DFT results

## CrB-type MnB, biaxially strained by +3% in the (001) plane, cell otherwise fixed
HISS results
calculated band-gap energy: 0.00 eV
observed: unstrained MnB (Pnma): band gap = 0 eV (a metal, no gap)